Formula	System	Functional	Length of the new Cl-Si bond in the product [Å]
crystalline SiO2 in the α-cristobalite form, (101) face, with 4.9 F atoms/nm²	ligand transfer F* + ZrCl4 → Cl* + ZrFCl3, which hands Cl to a top Si atom (originally bonded to 3 O and 1 F), 1.63 nm² slab cell	r²SCAN+rVV10	2.01